First-principles data

## Si dangling bond (backed by two Si and one Ge) with added F near the interface of SiO2 on Si0.5Ge0.5(001) strained to Si, 0.8 Å from interface 2 on the Si$_{0.5}$Ge$_{0.5}$ side
HISS results
remark: one site in one model; shallow levels aren't counted; a lower structure may be missing
stable charge state q for E$_{F}$ anywhere in the Si$_{0.5}$Ge$_{0.5}$ band gap: 0.00 e

## Ge on Si's site near the interface of pseudomorphic Si0.5Ge0.5 on Si(001), 0.7 Å inside Si, measured from interface 1, 1 Ge + 3 Si bonded
HSE06 results
remark: one site in one model; shallow levels aren't counted
stable charge state q for E$_{F}$ anywhere in the Si$_{0.5}$Ge$_{0.5}$ band gap: 0.00 e